Simulation summary

[r²SCAN with HSE06 band edges] SrMg2N2 [P-3m1], Sr on the Mg site (Sr_Mg): (+/0) charge transition level above the VBM = 0.43 eV, (+/0) charge transition level below the CBM = 2.48 eV
[r2SCAN] Ca2RuIrO6 [C2/m], neutral Ir vacancy, Ir-rich: unrelaxed formation energy E_f = 5.87 eV, ΔM_net = 3 Bohr magnetons
[HSE06] Sr2ZnBiP (1 0 -1) surface [P21/m], terminated by Bi over Sr, from the bulk band edges: valence band maximum below the vacuum level = 3.51 eV
[r²SCAN with HSE06 band edges] Cu3VTe3S [R3m], N atom occupying a S lattice site (N_S), under the most favorable growth conditions for the defect: formation energy E_f of the defect with charge 0 for a Fermi level at the top of the valence band = 2.13 eV, formation energy E_f of the defect with charge -1 for a Fermi level at the top of the valence band = 2.18 eV
[r²SCAN with HSE06 band edges] LiTa3O8 [C2/c], Li on the Ta site (Li_Ta), at (0.24, 0.09, 0.75), Wyckoff 8f, defect E_form minimized over allowed chemical potentials: formation energy E_f of the defect with charge -3 for a Fermi level at the top of the valence band = 11.60 eV, formation energy E_f of the defect with charge -4 for a Fermi level at the top of the valence band = 13.40 eV
[PBE0] zincite (ZnO), Ag–Al defect pair (Ag_Zn–Al_Zn): (+/0) charge transition level above the VBM = 1.08 eV
[r²SCAN with HSE06 band edges] alpha-PbO2-type GeO2 [Pbcn], N atom occupying an O lattice site (N_O): (3+/2+) charge transition level above the VBM = 0.25 eV, (3+/2+) charge transition level below the CBM = 3.73 eV, (2+/+) charge transition level above the VBM = 1.02 eV, (2+/+) charge transition level below the CBM = 2.96 eV, (+/0) charge transition level above the VBM = 1.04 eV, (+/0) charge transition level below the CBM = 2.93 eV
[r2SCAN] Ga4AsP3 [P-43m], (100) surface, ending in half a plane of AsP over 2 Ga: unoccupied surface-state position below the conduction band edge = 0.25 eV, tensile surface stress τ averaged over in-plane directions = 1.5 N/m
[r2SCAN] Heusler ScPd2Ga (1 1 0) surface, terminated by ScPd2Ga over ScPd2Ga: outward displacement of the outermost Sc atoms relative to the slab centre = 0.06 Å, outward displacement of the outermost Pd atoms relative to the slab centre = -0.13 Å, outward displacement of the outermost Ga atoms relative to the slab centre = -0.03 Å
[r²SCAN with HSE06 band edges] kyawthuite (BiSbO4) [C2/c], Sb vacancy (V_Sb): (3+/2+) charge transition level above the VBM = 1.56 eV, (3+/2+) charge transition level below the CBM = 2.74 eV, (2-/3-) charge transition level above the VBM = 2.09 eV, (2-/3-) charge transition level below the CBM = 2.21 eV, (3-/5-) charge transition level above the VBM = 2.80 eV, (3-/5-) charge transition level below the CBM = 1.49 eV
[r²SCAN+rVV10] VS2 [R3m]: exfoliation energy per unit area = 21.7 meV Å⁻², exfoliation energy = 63 meV per atom, ionization potential (IP) of the isolated layer = 6.30 eV, monolayer EA = 5.82 eV
[r2SCAN] rhombohedral CuScO2, neutral O vacancy (V_O), under oxygen-rich conditions: unrelaxed formation energy E_f = 6.17 eV, ΔM_net = 0.0 Bohr magnetons